At the HSE level, the (001) surface of NiCu2Sn4 [C2/m] (5.1 Å film) shows a calculated band gap of 0.00 eV.
At the optB88-vdW level, PdSrTe(1 1 0) surface [I41md] (14.1 Å thin film) shows a calculated band gap of 0.45 eV.
At the HSE level, Ir2O6Y(11-20) surface [P-31m] (5.2 Å thin film) (remark: not the ground state) shows a calculated band gap of 0.81 eV.
At the HSE level, a (100) film of Ti2NbC (about 10 Å thick (on the ordered crystal's own axes), with Al for the outermost Ti) shows a calculated band gap of 0.00 eV.
According to HISS+SOC, Au2BaBiIn(1 0 0) surface [I-4m2] (4.7 Å thin film) has a calculated band gap of 0.00 eV.
At the HISS level, CdHg2Te3(1 0 0) surface [I-4m2] (9.2 Å thin film) shows a calculated band gap of 1.72 eV.
According to GGA-PBEsol, the (110) surface of WRu3Si2 [P4/mmm] (8.1 Å film) has a calculated band gap of 0.00 eV.
According to HSE, chromium monogermanide (CrGe) [P6/mmm] has a calculated band gap of 0.00 eV.
According to r²SCAN, Ba4I5P [C2/m] has a calculated band gap of 2.01 eV.
According to HSE12s, ZrTaAlC [Imm2] has a calculated band gap of 0.00 eV.
According to HSE, ordered Mg0.2Zn0.8Pt [P4/mmm] has a calculated band gap of 0.00 eV.
At the RS-DDH level, Mg6STe5 [C2/m] shows a calculated band gap of 1.14 eV.